Compound & Symmetry & Case & Theory & Remark & net μ$_{spin}$ per cell [Bohr magnetons] & Largest local spin magnetic moment μ$_{spin}$ [Bohr magnetons] \\
\hline
Ge$_3$Si$_3$N$_8$ & P$\bar{6}$ & neutral Si vacancy defect, calculated in a cell of 28 atoms & PBE & doubtful: the moment doesn't fit the electron count, so bands are partly filled on this k-mesh & 3.52 & 0.356 \\
GaVC2 & R3m & neutral Ga-on-V antisite, 28-atom cell & PBEsol & doubtful & 0.158 & 0.026 \\
GeSi$_2$N$_4$ & Cc & neutral N vacancy defect (site 1 of 4), calculated in a cell of 28 atoms & PBE & - & 1 & 0.060 \\
In$_3$AlN$_4$ (indium aluminum nitride) & P3m1 & neutral N vacancy defect (site 4 of 4), calculated in a cell of 32 atoms & PBEsol & doubtful & 0.239 & 0.008 \\
ZnPS3 & C2/m & Bi substituting for S (site 1 of 2), 1 in 18 & rev-vdW-DF2 & doubtful & 0.330 & 0.078 \\
InAlPSb & P3m1 & neutral Al antisite on the P site, calculated in a cell of 36 atoms & PBE0 & - & 2 & 0.107 \\
Li$_2$TaNbO$_6$ (lithium tantalum niobium oxide) & R3 & Ta-site Ti, 1 in every 4 substituted & PBEsol & - & 1 & 0.143 \\
InGa3Al2N6 & Cm & Mn substituting for Al (site 1 of 2), 25% Mn & r2SCAN & - & 4 & 3.235 \\
GaBAs$_2$ & P$\bar{4}$m2 & B-site Si, 1 in every 8 substituted & PBE & doubtful & 0.183 & 0.014 \\
MgBi$_2$TiS$_6$ (magnesium bismuth titanium sulfide) & R3 & Bi-site Zn (site 2 of 2), 1 in every 6 substituted & LDA & doubtful & 0.000 & 0.000 \\
coesite (SiO$_2$) & - & O-site P (site 3 of 5), 1 in every 16 substituted & r2SCAN & - & 1 & 0.406 \\
TiV$_3$O$_8$ (titanium vanadium oxide) & Cmmm & O-site Cl (site 3 of 3), 1 in every 16 substituted & HSEsol & - & 7 & 1.100 \\
Al$_4$P$_3$As & R3m & neutral P vacancy defect (site 2 of 3), calculated in a cell of 32 atoms & PBEsol+D3(BJ) & doubtful: the moment doesn't fit the electron count, so bands are partly filled on this k-mesh & 0.536 & 0.027 \\
Al$_5$PSbAs$_3$ & P1 & neutral Al vacancy defect (next to 2 As and 2 Sb), calculated in a cell of 30 atoms & LDA & doubtful & 0.000 & 0.000 \\
HfZrGe$_2$O$_8$ & I$\bar{4}$ & Ge-site Al (site 2 of 2), 1 in every 4 substituted & PBEsol & - & 1 & 0.102 \\
Ge$_2$STe & Pm & Ge-site Al (2-fold site), ε$_{biaxial}$ = +0.8%, strain plane (001) in the ordered-cell basis, doping level 1/16 & RPBE & doubtful: the moment doesn't fit the electron count, so bands are partly filled on this k-mesh & 0.608 & 0.075 \\
YSc$_4$N$_5$ (yttrium scandium nitride) & R$\bar{3}$m & N-site C (site 1 of 3), 1 in every 15 substituted & PBEsol & doubtful & 0.318 & 0.086 \\
KLaTi$_2$O$_6$ (potassium lanthanum titanium oxide) & P4/mmm & O-site N (site 2 of 3), 8.33% N-doped & LDA & - & 1 & 0.432 \\
HfZrSi$_2$O$_8$ & Pm & neutral Si vacancy defect (site 2 of 2), calculated in a cell of 24 atoms & r2SCAN & - & 4 & 1.214 \\
H2ZnSiO4 & Pm & Al substituting for Si, 1 in 4 & WC & doubtful: the moment doesn't fit the electron count, so bands are partly filled on this k-mesh & 0.730 & 0.136 \\
Sc$_2$AlN$_3$ (scandium aluminum nitride) & P2/m & N-site C (site 2 of 4), 16.7% C-doped & HSE06 & doubtful & 0.129 & 0.045 \\
gamma-GaSe & R3m & neutral Ga vacancy (site 1 of 2), 28-atom cell & PBE+D3(BJ) & doubtful & 0.231 & 0.028 \\
In2Ga3P5 & R3m & Hg substituting for In (site 2 of 2), 12.5% Hg & PBEsol & doubtful: the moment doesn't fit the electron count, so bands are partly filled on this k-mesh & 0.555 & 0.071 \\
Tl$_2$Ga$_2$SSe$_3$ & P3m1 & Se-site P (site 2 of 3), 16.7% P-doped & r2SCAN+D3(BJ) & doubtful & 0.225 & 0.062 \\
Hf2ZrSe6 & R-3 & neutral Hf vacancy, 36-atom cell & r2SCAN+D3(BJ)-ATM & doubtful: the moment doesn't fit the electron count, so bands are partly filled on this k-mesh & 1.72 & 0.169 \\
GaAl$_4$As$_5$ (gallium aluminum arsenide) & Cm & neutral As vacancy defect (site 2 of 5), calculated in a cell of 30 atoms & PBEsol & doubtful: the moment doesn't fit the electron count, so bands are partly filled on this k-mesh & 0.707 & 0.046 \\
Mg$_2$PCl & P$\bar{6}$m2 & Cl-site O, 1 in every 8 substituted & HSE06 & doubtful & 0.000 & 0.000 \\
InSb (indium antimonide) & - & In-site Cd, 1 in every 16 substituted & B3LYP & doubtful: the k-mesh, or the interpolation on it, may be too coarse & 3 & 0.121 \\
HAlO$_2$ & Pmn2$_1$ & neutral H interstitial, calculated in a cell of 32 atoms & PBEsol & - & 1 & 0.350 \\
CaMnAsBi & I-4m2 & Fe substituting for Mn, under +3% of biaxial strain in the (001) plane (on the ordered crystal's own axes), 1 in 10 & r2SCAN+rVV10 & doubtful & 0.447 & 4.020 \\
GeSiO$_4$ & C222$_1$ & O-site F (site 2 of 2), 1 in every 16 substituted & PBE & - & 1 & 0.359 \\
ScSbTe$_3$ & - & Sc-site Pb in a sheet, 1 in every 4 substituted & LDA & doubtful & 0.000 & 0.000 \\